Calculations on the (10$\bar{1}$2) face of Cu$_{2}$ZrSn (P6$_{3}$/mmc) with r²SCAN yield a surface energy of 1.5 J/m2.
With LDA, we obtain for the (100) face of rock-salt scandium monosulfide (Fm$\bar{3}$m) a surface energy of 0.7 J/m2.
Calculations on the (001) face of Sm$_{3}$Mg$_{2}$Al (P4/mmm) with r²SCAN yield a surface energy of 1.0 J/m2.
Calculations on the (100) face of Y$_{12}$Co$_{5}$Bi (Immm) with r²SCAN yield a surface energy of 1.0 J/m2.
Calculations on the (10$\bar{1}$) face of CsGd$_{2}$CuTe$_{4}$ (C2/m) with r²SCAN (remark: perhaps lowered by a distortion) yield a surface energy of 0.4 J/m2.
With r²SCAN+rVV10, we obtain for the (21-34) surface of NaInSe2 (R-3m) a surface energy of 0.5 J/m2.
With r²SCAN, we obtain for the (11$\bar{2}$0) face of Al$_{2}$IrO$_{6}$ (P321) a surface energy of 1.4 J/m2.
Calculations on the (011) surface of ZrAsTe (Immm) with r²SCAN yield a surface energy of 0.3 J/m2.
With r²SCAN, we obtain for the (001) face of Sr$_{3}$Cu$_{2}$Sc$_{2}$O$_{5}$S$_{2}$ (I4/mmm) a surface energy of 0.7 J/m2.
With r²SCAN, we obtain for the (100) surface of ramsdellite TiO2 (Pnma) a surface energy of 0.7 J/m2. In the lab, TiO2 (rutile, P42/mnm) shows a mean surface energy of 2.2 J/m² (anhydrous surface).
Calculations on the (112) face of HfMoSi (Pnma) with r²SCAN yield a surface energy of 2.5 J/m2.
With r²SCAN, we obtain for the (311) surface of Dy4NiAl (F-43m) (no spin) a surface energy of 1.2 J/m2.
Calculations on the (010) face of Pd$_{9}$Si$_{2}$ (Pnma) with r²SCAN yield a surface energy of 1.5 J/m2.
With r²SCAN, we obtain for the (100) face of sodium thiocyanate (Pnma) a surface energy of 0.2 J/m2.
With r²SCAN, we obtain for the (111) face of Sc$_{6}$Ni$_{2}$Rh (Immm) (spin-restricted) a surface energy of 1.5 J/m2.
With r²SCAN, we obtain for the (110) surface of ZrNi4As2 (P42/mnm) a surface energy of 1.6 J/m2.
Calculations on the (0001) face of 211 MAX phase vanadium aluminum carbide with r²SCAN yield a surface energy of 2.5 J/m2.
With r²SCAN, we obtain for the (100) face of antiperovskite Y$_{3}$TlC (Pm$\bar{3}$m) a surface energy of 1.2 J/m2.
With r²SCAN+rVV10, we obtain for the (211) face of Cs$_{4}$InI$_{5}$ (P4) a surface energy of 0.2 J/m2.
Calculations on the (110) face of SrAu$_{2}$Cd$_{5}$ (Immm) with r²SCAN yield a surface energy of 0.7 J/m2.
With r²SCAN, we obtain for the (111) face of Ti2Ni-type Hf$_{2}$Co (spin-restricted) (remark: perhaps lowered by a distortion) a surface energy of 2.0 J/m2.
Calculations on the (0001) face of ZrFe$_{3}$Ge$_{2}$ (P6$_{3}$/mmc) with r²SCAN yield a surface energy of 1.8 J/m2.
Calculations on the (001) face of Ag$_{2}$MgSnTe$_{4}$ (I$\bar{4}$2m) with r²SCAN+rVV10 (remark: may be polar) yield a surface energy of 0.8 J/m2.
With r²SCAN, we obtain for the (001) face of Zr$_{3}$Cr$_{2}$Ga$_{6}$ (Pmmn) a surface energy of 1.7 J/m2.
With r²SCAN, we obtain for the (0001) face of TiTa$_{2}$Fe$_{8}$Al (P3m1) a surface energy of 2.3 J/m2.
With r²SCAN, we obtain for the (116) surface of chalcopyrite MgSiAs2 (I-42d) a surface energy of 0.9 J/m2.
With r²SCAN, we obtain for the (100) surface of FeCo4Ni7 (P-1) a surface energy of 2.2 J/m2.
Calculations on the (111) face of Ti$_{3}$Pd$_{2}$ (P4/mmm) with r²SCAN yield a surface energy of 1.9 J/m2.
With r²SCAN, we obtain for the (107) face of niobium arsenide (I4$_{1}$md) a surface energy of 2.0 J/m2.
Calculations on the (211) face of Fe$_{5}$Sn$_{7}$ (I4mm) with r²SCAN yield a surface energy of 0.8 J/m2.
Calculations on the (100) face of sulvanite Cu$_{3}$VS$_{4}$ with r²SCAN yield a surface energy of 0.6 J/m2.
Calculations on the (10$\bar{1}$2) face of Fe$_{3}$Al$_{2}$Ge (P$\bar{3}$m1) with r²SCAN yield a surface energy of 1.5 J/m2.